[WC] rhombohedral Ag2KPCl6 [R3], biaxial ε_∥ = +3%, (0001) plane: electron band mass = 1.15 mₑ
[vdW-DF2] trigonal W2HfS8 [P-3m1]: electron band mass = 0.83 mₑ
[r2SCAN+D3(BJ)-ATM] orthorhombic C6H2Br2N2O [P2_12_12_1], under 1 GPa: electron band mass = 3.60 mₑ
[r²SCAN] orthorhombic RuSbP [Pmn2_1] (remark: doubtful: the gap is so narrow that the bands may be inverted): electron band mass = 0.72 mₑ
[LMBJ] orthorhombic PdCs2O2 [Immm], in the Rb2PdO2 lattice: electron band mass = 1.08 mₑ
[GAM] monoclinic FePSe [P2_1/c], ε = +1.5% along [001], all other strain components zero (remark: doubtful: the gap is so narrow that the bands may be inverted): electron band mass = 2.19 mₑ
[r²SCAN] SrCF [C2/m], -4.5% biaxial strain in the (001) plane: electron band mass = 0.86 mₑ
[rVV10] C6H9TlF3NO [P21/c]: electron band mass = 3.31 mₑ
[r2SCAN+D3(BJ)] rhombohedral C3I3N3 [R-3c]: electron band mass = 1.19 mₑ
[v2-sregTM] CsCl-type SrS, under 3 GPa: electron band mass = 0.35 mₑ
[SCAN+rVV10] triclinic C22H32O4 [P-1]: electron band mass = 1.00 mₑ
[HSE06] tetragonal ScSb2O4Cl [P4/mmm]: electron band mass = 0.28 mₑ